Simulation summary

We ran r²SCAN-D4//ωB97X-D3(BJ) on the gas-phase dissociative ionization e⁻ + ZrCp(OH) → ZrCp + OH⁺ + 2 e⁻ (remark: not checked against measurements; a ground state's spin is unsure) and found that its thermodynamic threshold energy at 0 K is 18.51 eV.
We ran PBE0-D3(BJ)/SMD//B3LYP-D4 with no outer waters on the aqueous equilibrium [Au(H2O)2]⁺ + C5H7O2⁻ ⇌ [Au(C5H7O2)(H2O)] + H2O (ligand, in any protonation state: acetylacetonate) (remark: the same calculation in ωB97M-V/SMD missed its lab check; the method's mean absolute error on like measurements is 8.8 log units) and found that its decadic logarithm of the complexation constant at 25 °C is 20.4.
We ran HSE on an O vacancy near the interface of amorphous HfO2 on amorphous InGa3Zn2O8 (6.3 Å into the amorphous InGa3Zn2O8 from interface 2, at a site bonded to 3 Ga + 1 Zn) (remark: one site in one model; one charge is only metastable; the glass itself may hold the carrier; a nearby site is lower; a lower state of another sort isn't counted; a lower structure may be missing; this method missed its lab check; includes rebonding) and found that its Franck–Condon (vertical) transition level from charge +1 to +2, above E_v of a-InGa3Zn2O8 is 0.57 eV, its relaxation energy after the vertical transition from charge +1 to +2 is 2.32 eV and its ΔQ (+2/+1) is 22.9 amu^½ Å.
We ran B2GP-PLYP-D3(BJ)//ωB97X-D3(BJ) on gaseous SnMe2F (name: fluorodimethyltin) (remark: not checked against measurements) and found that its IE_v is 8.03 eV, its adiabatic ionisation potential (AIP) is 7.05 eV, its vertical electron affinity is 1.48 eV, its AEA is 2.12 eV and its anion vertical electron detachment energy (VEDE) is 2.49 eV.
We ran DD-PBE0 on N on O's site in amorphous In-Ga-Zn oxide (In:Ga:Zn = 3:1:2) (at an O site originally bonded to In at 2.07 Å, In at 2.13 Å, In at 2.15 Å, Fermi level at the conduction band minimum, against ½N2 and ½O2) (remark: a learned potential made the glass; not checked against measurements, and a related check on crystals missed; a single hole may be bound too weakly; one site in one model) and found that its defect formation energy E^f[X^q] for q = 0 is 4.59 eV.
We ran ωB97X-D3(BJ) on gaseous MoF5(NHMe)⁺ (doublet, cation of: pentafluoro(methylamido)molybdenum) (remark: the ion is at best metastable) and found that its Hirshfeld partial charge on molybdenum is 1.22 e, its Hirshfeld q_min(F) is -0.13 e, its highest Hirshfeld charge on any F atom is -0.10 e, its Hirshfeld charge on the methylamido ligand is 0.40 e, its unpaired spin population on molybdenum from Hirshfeld analysis is 0.01 and its least positive Hirshfeld spin population of any fluorine atom is -0.01.
We ran detailed balance with unit sticking on r²SCAN+rVV10//rev-vdW-DF2 on cyclo[CH(SiH3)CHCHCHCH] adsorbed on Si-terminated IrSi(011) (axes b < a < c) (remark: the same calculation in rev-vdW-DF2 missed its lab check on binding energies; some starts fell apart, so it may be short-lived) and found that its lg(k_des/s⁻¹) at T = 200 °C is -2.6, its lg(k_des/s⁻¹) at T = 300 °C is 1.1 and its lg(k_des/s⁻¹) at T = 400 °C is 3.7.
We ran scalar-relativistic r²SCAN on an isolated pair of neutral P and As atoms (lowest electronic state found, classical scattering by the repulsive part of the potential, As striking P at rest, by laboratory energy) (remark: not checked against measurements) and found that its S_n(E = 342 eV) is 483 eV Å², its S_n(E = 1026 eV) is 835 eV Å², its S_n(E = 3419 eV) is 1420 eV Å² and its S_n(E = 10257 eV) is 1980 eV Å².
When the gas-phase dissociative electron attachment e⁻ + MgH(OH) → MgH + OH⁻ is calculated with B2GP-PLYP-D3(BJ)//ωB97X-D3(BJ) (remark: not checked against measurements), the thermodynamic threshold energy at 0 K is 2.99 eV.
We ran HSE06 on r²SCAN+rVV10 geometries on an unsupported (100) nanosheet comprising 6 cationic layers of orthorhombic Pca21-ZrO2 (polar axis along c, 2 O replaced by NH on each surface per 26 Å² cell) (remark: not checked against measurements; sensitive to the arrangement of H; the k-mesh can miss a band edge) and found that its electron affinity from the bulk CBM, averaged over both surfaces is 1.08 eV.
We ran ωB97X-D3(BJ) on gaseous ZrCl(OMe)⁻ (doublet, anion of: chloro(methoxo)zirconium) and found that its Hirshfeld partial charge on zirconium is -0.23 e, its Hirshfeld partial charge on chlorine is -0.41 e, its Hirshfeld charge on the methoxy ligand is -0.36 e, its unpaired spin population on zirconium from Hirshfeld analysis is 1.00, its unpaired spin population on chlorine from Hirshfeld analysis is 0.01 and its Hirshfeld spin density on the methoxy group is 0.00.
When Co_In in zinc-blende indium monophosphide (space group F-43m) (q = -1, S = 3/2, without phonon–carrier scattering, n_def = 1×10²⁰ cm⁻³) is calculated with PBEsol (partly with r²SCAN force constants) + T-matrix and Boltzmann transport (remark: the same calculation in r2SCAN missed its lab check on dopants that give free carriers; leaves out scattering by the defect's spin or reorientation), the lattice thermal conductivity κ_L at 300 K in the mass-only approximation for defect scattering is 35.3 W/m·K.